{"formula": "AgIn4Y5", "sg": "P4/mmm", "case": "Cd substitutional on In (14-fold site), 1 in every 16 substituted", "xc": "vdW-DF3-opt2", "remark": "doubtful: it includes the strain energy of another functional's geometry", "ΔE_sub [eV]": 0.3}
{"formula": "FeMnSi", "sg": "P-62m", "xc": "PET-OMat-S (machine-learned potential)", "ΔH_f [eV/atom]": -0.4}
{"formula": "HfRhGe", "sg": "P31m", "case": "Ga substituting for Ge (next to 3 Hf and 6 Rh), 1 in 9", "xc": "r2SCAN", "unit-cell edge length a [Å]": 6.586, "cell parameter along the c axis [Å]": 3.904, "average bond length at the dopant site (9 nearest neighbors) [Å]": 2.634, "lattice volume change on a per-atom basis [%]": -0.014}
{"formula": "Pb3S2Se", "sg": "C2/c", "xc": "PBEsol", "Debye temperature from elastic wave velocities [K]": 221.1}
{"formula": "ILaNiO6", "sg": "P312", "case": "(11-20) face, film thickness 5.2 Å", "xc": "r2SCAN", "EA [eV]": 5.7}
{"formula": "BaBr2H4O2", "sg": "C2/c", "case": "(001) face, film thickness 3.8 Å", "xc": "HSE12s", "VBM depth below vacuum [eV]": 7.2}
{"formula": "Al4MnPt2", "sg": "R-3m", "case": "(0001) face, film thickness 13.5 Å", "xc": "PBEsol", "net spin moment [Bohr magnetons per atom]": 0.3}
{"formula": "Nb2WMo8", "sg": "C2/m", "case": "(001) surface, 20.4 Å film", "xc": "rev-vdW-DF2", "remark": "doubtful: it includes the strain energy of another functional's geometry", "surface energy γ [J m⁻²]": 3.4}